Simulation summary

According to HSE (25% exact exchange in Si, 33% in Ge) defect energies with mass action, Ge:Ga (N_Ga = 10^20.21 cm⁻³, T_growth = 800 °C) has a log10 of the hole concentration in cm⁻³ of 20.21 and a solute supersaturation Δμ of -0.309 eV.
According to HSE (33% exact exchange) defect energies in mass action, CdTe grown at 1000 °C with anion share 1, incorporating 25% ZnTe and 10^20.6 lithium atoms per cm³ has a log10 of the hole concentration in cm⁻³ of 19.39, a common logarithm of the solubility per cubic centimeter of 21.03 and a solute supersaturation Δμ of -0.0690 eV.